Computed values

ScB$_3$O$_6$ in Ibam | r2SCAN | elastic shear modulus 74 GPa | modulus of elasticity 192 GPa
Ra$_2$BaO$_3$ in P$\bar{3}$m1 | r2SCAN | elastic shear modulus 34 GPa | modulus of elasticity 87 GPa
Hg$_2$GeSiAs$_4$ in I$\bar{4}$ | PBEsol | elastic shear modulus 31 GPa | modulus of elasticity 79 GPa
Ti$_2$ZnN in Cmcm | r²SCAN+rVV10 | elastic shear modulus 114 GPa | modulus of elasticity 280 GPa
Mg$_2$Cd$_2$Te$_3$Se in P$\bar{4}$m2 | r²SCAN+rVV10 | elastic shear modulus 14 GPa | modulus of elasticity 38 GPa
Sc$_4$HfN$_5$ in Immm | r2SCAN | elastic shear modulus 179 GPa | modulus of elasticity 424 GPa
MgO in F$\bar{4}$3m | r2SCAN | elastic shear modulus 51 GPa | modulus of elasticity 134 GPa; vs experimental value: MgO (cubic, Fm-3m): shear modulus = 130.3 GPa, Young's modulus = 320 GPa
LaZn$_2$ in Imma | r2SCAN | elastic shear modulus 19 GPa | modulus of elasticity 51 GPa
Fe$_2$BiO in I4$_1$/amd | r2SCAN | elastic shear modulus 26 GPa | modulus of elasticity 71 GPa
Sc$_2$FeSi$_2$ in C2/m | r2SCAN | elastic shear modulus 79 GPa | modulus of elasticity 191 GPa
Heusler LiNi$_2$Ge in Fm$\bar{3}$m | r2SCAN | elastic shear modulus 46 GPa | modulus of elasticity 124 GPa
Sc$_3$PtAl$_3$Ge$_2$ in P$\bar{6}$2m | r2SCAN | elastic shear modulus 73 GPa | modulus of elasticity 181 GPa